Computed values

amorphous Sb33Ge31Se36 by r2SCAN+rVV10 (remark: a learned potential made the glass; this method failed its lab check; its conductivities tend to be low) -> Allen–Feldman κ at 100 K 0.155 W/mK, Allen–Feldman κ at 150 K 0.163 W/mK, Allen–Feldman κ at 200 K 0.166 W/mK, Allen–Feldman κ at 250 K 0.168 W/mK, Allen–Feldman κ at 400 K 0.170 W/mK, Allen–Feldman κ at 500 K 0.170 W/mK
melt-quenched amorphous Zr–Y–Hf–O–N (24.8 at.% Zr, 7.4 at.% Y, 3.2 at.% Hf, 59.4 at.% O and 5.2 at.% N) by r2SCAN+rVV10 (remark: a learned potential made the glass; this method failed its lab check; its conductivities tend to be low) -> Allen–Feldman κ at 100 K 0.495 W/mK, Allen–Feldman κ at 150 K 0.698 W/mK, Allen–Feldman κ at 200 K 0.840 W/mK, Allen–Feldman κ at 250 K 0.937 W/mK, Allen–Feldman κ at 400 K 1.09 W/mK, Allen–Feldman κ at 500 K 1.13 W/mK
amorphous Hf54Zr26Al15La5 oxide by r2SCAN+rVV10 (remark: a learned potential made the glass; this method failed its lab check; its conductivities tend to be low) -> Allen–Feldman κ at 600 K 1.01 W/mK
melt-quenched amorphous Si–Mg–O (24.2 at.% Si, 13.6 at.% Mg and 62.1 at.% O) by r2SCAN+rVV10 (remark: a learned potential made the glass; this method failed its lab check; its conductivities tend to be low) -> Allen–Feldman κ at 100 K 0.467 W/mK, Allen–Feldman κ at 150 K 0.668 W/mK, Allen–Feldman κ at 200 K 0.807 W/mK, Allen–Feldman κ at 250 K 0.904 W/mK, Allen–Feldman κ at 400 K 1.07 W/mK, Allen–Feldman κ at 500 K 1.13 W/mK
melt-quenched amorphous SbTeSe (atomic ratio Sb:Te:Se = 20:66:14) by r2SCAN+rVV10 (remark: a learned potential made the glass; this method failed its lab check; its conductivities tend to be low) -> Allen–Feldman κ at 100 K 0.143 W/mK, Allen–Feldman κ at 150 K 0.149 W/mK, Allen–Feldman κ at 200 K 0.151 W/mK, Allen–Feldman κ at 250 K 0.152 W/mK, Allen–Feldman κ at 400 K 0.153 W/mK, Allen–Feldman κ at 500 K 0.153 W/mK
melt-quenched amorphous In–Si–Al–O (25.9 at.% In, 9.9 at.% Si, 2.3 at.% Al and 62 at.% O) by r2SCAN+rVV10 (remark: a learned potential made the glass; this method failed its lab check; its conductivities tend to be low) -> Allen–Feldman κ at 600 K 0.751 W/mK
amorphous Sb35As29S36 by r2SCAN+rVV10 (remark: a learned potential made the glass; this method failed its lab check; its conductivities tend to be low) -> Allen–Feldman κ at 100 K 0.145 W/mK, Allen–Feldman κ at 150 K 0.157 W/mK, Allen–Feldman κ at 200 K 0.162 W/mK, Allen–Feldman κ at 250 K 0.165 W/mK, Allen–Feldman κ at 400 K 0.169 W/mK, Allen–Feldman κ at 500 K 0.170 W/mK
melt-quenched amorphous Si–Mg–O (27.3 at.% Si, 9.1 at.% Mg and 63.6 at.% O) by r2SCAN+rVV10 (remark: a learned potential made the glass; this method failed its lab check; its conductivities tend to be low) -> Allen–Feldman κ at 100 K 0.479 W/mK, Allen–Feldman κ at 150 K 0.676 W/mK, Allen–Feldman κ at 200 K 0.812 W/mK, Allen–Feldman κ at 250 K 0.908 W/mK, Allen–Feldman κ at 400 K 1.07 W/mK, Allen–Feldman κ at 500 K 1.13 W/mK
melt-quenched amorphous Hf–Si–O–N (22.4 at.% Hf, 13.8 at.% Si, 46.6 at.% O and 17.2 at.% N) by r2SCAN+rVV10 (remark: a learned potential made the glass; this method failed its lab check; its conductivities tend to be low) -> Allen–Feldman κ at 600 K 0.811 W/mK
melt-quenched amorphous Al–Si–Sc–O–N (26.1 at.% Al, 10.9 at.% Si, 6.5 at.% Sc, 28.3 at.% O and 28.3 at.% N) by r2SCAN+rVV10 (remark: a learned potential made the glass; this method failed its lab check; its conductivities tend to be low) -> Allen–Feldman κ at 100 K 0.511 W/mK, Allen–Feldman κ at 150 K 0.806 W/mK, Allen–Feldman κ at 200 K 1.03 W/mK, Allen–Feldman κ at 250 K 1.19 W/mK, Allen–Feldman κ at 400 K 1.46 W/mK, Allen–Feldman κ at 500 K 1.55 W/mK
melt-quenched amorphous Si–Mg–Al–O (21.5 at.% Si, 13.8 at.% Mg, 3.1 at.% Al and 61.5 at.% O) by r2SCAN+rVV10 (remark: a learned potential made the glass; this method failed its lab check; its conductivities tend to be low) -> Allen–Feldman κ at 600 K 1.20 W/mK
melt-quenched amorphous Hf–Ti–Si–O (17 at.% Hf, 9 at.% Ti, 7.3 at.% Si and 66.7 at.% O) by r2SCAN+rVV10 (remark: a learned potential made the glass; this method failed its lab check; its conductivities tend to be low) -> Allen–Feldman κ at 100 K 0.353 W/mK, Allen–Feldman κ at 150 K 0.497 W/mK, Allen–Feldman κ at 200 K 0.606 W/mK, Allen–Feldman κ at 250 K 0.688 W/mK, Allen–Feldman κ at 400 K 0.828 W/mK, Allen–Feldman κ at 500 K 0.874 W/mK
melt-quenched amorphous AsSbSe (atomic ratio As:Sb:Se = 26:40:34) by r2SCAN+rVV10 (remark: a learned potential made the glass; this method failed its lab check; its conductivities tend to be low) -> Allen–Feldman κ at 600 K 0.182 W/mK
amorphous Zn54Ge30W16 oxide by r2SCAN+rVV10 (remark: a learned potential made the glass; this method failed its lab check; its conductivities tend to be low) -> Allen–Feldman κ at 100 K 0.372 W/mK, Allen–Feldman κ at 150 K 0.471 W/mK, Allen–Feldman κ at 200 K 0.534 W/mK, Allen–Feldman κ at 250 K 0.577 W/mK, Allen–Feldman κ at 400 K 0.647 W/mK, Allen–Feldman κ at 500 K 0.670 W/mK
melt-quenched amorphous Sn–Si–In–O (23.3 at.% Sn, 7.8 at.% Si, 2.7 at.% In and 66.2 at.% O) by r2SCAN+rVV10 (remark: a learned potential made the glass; this method failed its lab check; its conductivities tend to be low) -> Allen–Feldman κ at 100 K 0.366 W/mK, Allen–Feldman κ at 150 K 0.478 W/mK, Allen–Feldman κ at 200 K 0.554 W/mK, Allen–Feldman κ at 250 K 0.607 W/mK, Allen–Feldman κ at 400 K 0.692 W/mK, Allen–Feldman κ at 500 K 0.719 W/mK
melt-quenched amorphous La–Nb–Zr–Bi–O (11 at.% La, 9.6 at.% Nb, 9.6 at.% Zr, 4.1 at.% Bi and 65.8 at.% O) by r2SCAN+rVV10 (remark: a learned potential made the glass; this method failed its lab check; its conductivities tend to be low) -> Allen–Feldman κ at 100 K 0.383 W/mK, Allen–Feldman κ at 150 K 0.523 W/mK, Allen–Feldman κ at 200 K 0.624 W/mK, Allen–Feldman κ at 250 K 0.695 W/mK, Allen–Feldman κ at 400 K 0.807 W/mK, Allen–Feldman κ at 500 K 0.841 W/mK
melt-quenched amorphous Si–Al–O (29.9 at.% Si, 4.1 at.% Al and 66 at.% O) by r2SCAN+rVV10 (remark: a learned potential made the glass; the cells have voids; this method failed its lab check; its conductivities tend to be low) -> Allen–Feldman κ at 100 K 0.458 W/mK, Allen–Feldman κ at 150 K 0.644 W/mK, Allen–Feldman κ at 200 K 0.773 W/mK, Allen–Feldman κ at 250 K 0.868 W/mK, Allen–Feldman κ at 400 K 1.04 W/mK, Allen–Feldman κ at 500 K 1.10 W/mK
melt-quenched amorphous Ta–Al–Zr–O (20.9 at.% Ta, 4.9 at.% Al, 4.9 at.% Zr and 69.3 at.% O) by r2SCAN+rVV10 (remark: a learned potential made the glass; this method failed its lab check; its conductivities tend to be low) -> Allen–Feldman κ at 100 K 0.377 W/mK, Allen–Feldman κ at 150 K 0.519 W/mK, Allen–Feldman κ at 200 K 0.623 W/mK, Allen–Feldman κ at 250 K 0.700 W/mK, Allen–Feldman κ at 400 K 0.833 W/mK, Allen–Feldman κ at 500 K 0.877 W/mK
amorphous Sb53Te47 by r2SCAN+rVV10 (remark: a learned potential made the glass; this method failed its lab check; its conductivities tend to be low) -> Allen–Feldman κ at 600 K 0.164 W/mK
amorphous Ta60Nb33Zr7 oxide by r2SCAN+rVV10 (remark: a learned potential made the glass; this method failed its lab check; its conductivities tend to be low) -> Allen–Feldman κ at 600 K 0.799 W/mK
melt-quenched amorphous Sn–Zn–In–O (21 at.% Sn, 8.6 at.% Zn, 7.9 at.% In and 62.5 at.% O) by r2SCAN+rVV10 (remark: a learned potential made the glass; this method failed its lab check; its conductivities tend to be low) -> Allen–Feldman κ at 100 K 0.430 W/mK, Allen–Feldman κ at 150 K 0.569 W/mK, Allen–Feldman κ at 200 K 0.666 W/mK, Allen–Feldman κ at 250 K 0.733 W/mK, Allen–Feldman κ at 400 K 0.839 W/mK, Allen–Feldman κ at 500 K 0.870 W/mK
melt-quenched amorphous BN:H (38 at.% B, 38 at.% N and 24 at.% H, density 3.210 g/cm³) by r2SCAN+rVV10 (remark: a learned potential made the glass; the glass is under strong stress; this method failed its lab check; its conductivities tend to be low) -> Allen–Feldman κ at 600 K 3.49 W/mK
amorphous Si83Sr17 oxynitride with 67% N by r2SCAN+rVV10 (remark: a learned potential made the glass; this method failed its lab check; its conductivities tend to be low) -> Allen–Feldman κ at 100 K 0.369 W/mK, Allen–Feldman κ at 150 K 0.564 W/mK, Allen–Feldman κ at 200 K 0.712 W/mK, Allen–Feldman κ at 250 K 0.822 W/mK, Allen–Feldman κ at 400 K 1.02 W/mK, Allen–Feldman κ at 500 K 1.09 W/mK
melt-quenched amorphous Si–Al–O–N (21.3 at.% Si, 18.9 at.% Al, 37.7 at.% O and 22.1 at.% N) by r2SCAN+rVV10 (remark: a learned potential made the glass; this method failed its lab check; its conductivities tend to be low) -> Allen–Feldman κ at 600 K 1.57 W/mK
melt-quenched amorphous Si–Ca–O–N (31.2 at.% Si, 6 at.% Ca, 51.5 at.% O and 11.3 at.% N) by r2SCAN+rVV10 (remark: a learned potential made the glass; this method failed its lab check; its conductivities tend to be low) -> Allen–Feldman κ at 600 K 1.10 W/mK
melt-quenched amorphous SiTeSe (atomic ratio Si:Te:Se = 17:70:13) by r2SCAN+rVV10 (remark: a learned potential made the glass; this method failed its lab check; its conductivities tend to be low) -> Allen–Feldman κ at 600 K 0.119 W/mK
melt-quenched amorphous Al–Hf–Si–O–N (24.5 at.% Al, 11.4 at.% Hf, 6.3 at.% Si, 28.9 at.% O and 28.9 at.% N) by r2SCAN+rVV10 (remark: a learned potential made the glass; this method failed its lab check; its conductivities tend to be low) -> Allen–Feldman κ at 100 K 0.338 W/mK, Allen–Feldman κ at 150 K 0.524 W/mK, Allen–Feldman κ at 200 K 0.675 W/mK, Allen–Feldman κ at 250 K 0.791 W/mK, Allen–Feldman κ at 400 K 0.993 W/mK, Allen–Feldman κ at 500 K 1.06 W/mK
melt-quenched amorphous Hf–Zr–La–Nb–O (10.4 at.% Hf, 9.7 at.% Zr, 7 at.% La, 6.4 at.% Nb and 66.6 at.% O) by r2SCAN+rVV10 (remark: a learned potential made the glass; this method failed its lab check; its conductivities tend to be low) -> Allen–Feldman κ at 600 K 0.951 W/mK
melt-quenched amorphous Ba–Te–O (17.6 at.% Ba, 21.6 at.% Te and 60.8 at.% O) by r2SCAN+rVV10 (remark: a learned potential made the glass; this method failed its lab check; its conductivities tend to be low) -> Allen–Feldman κ at 600 K 0.403 W/mK
melt-quenched amorphous Hf–Ta–Zr–O (21.4 at.% Hf, 5.5 at.% Ta, 5.5 at.% Zr and 67.6 at.% O) by r2SCAN+rVV10 (remark: a learned potential made the glass; this method failed its lab check; its conductivities tend to be low) -> Allen–Feldman κ at 600 K 0.975 W/mK
melt-quenched amorphous Zr–Ba–Ti–O (26.9 at.% Zr, 6 at.% Ba, 2.5 at.% Ti and 64.7 at.% O) by r2SCAN+rVV10 (remark: a learned potential made the glass; this method failed its lab check; its conductivities tend to be low) -> Allen–Feldman κ at 600 K 0.978 W/mK
melt-quenched amorphous Si–Al–O (19.5 at.% Si, 16.6 at.% Al and 63.9 at.% O) by r2SCAN+rVV10 (remark: a learned potential made the glass; this method failed its lab check; its conductivities tend to be low) -> Allen–Feldman κ at 600 K 1.22 W/mK